{"compound": "W2CrK3O9", "space_group": "P-3m1", "method": "r2SCAN+U shifted to the HSE06 gap", "n⊥c (λ = 589 nm)": 2.37, "refractive index at 589 nm for light polarized along c": 2.35}
{"compound": "Ag2LiCsCl4", "space_group": "I-42m", "method": "HSE06", "theoretical band gap [eV]": 3.20}